| formula | symmetry | measured | theory | result |
|---|---|---|---|---|
| (111̄)-oriented CuGe₂As₃ surface | Cc, No. 9 | - | r²SCAN | surface energy 0.71 J/m^2 |
| PbCl2-type CaF₂ | - | CaF2 (Fm-3m): band gap = 12.6 eV | DD-r²SCANH | computed electronic band gap 13.26 eV |
| (411)-oriented Sr₃Ag₄Ga₄ surface | Immm, No. 71 | - | r²SCAN | workfunction 3.27 eV |
| In₇Te₁₀ | R32, No. 155 | - | r²SCAN, of the electrons alone, at long wavelengths | refractive index anisotropy (Δn) 0.111; refractive index 2.902 |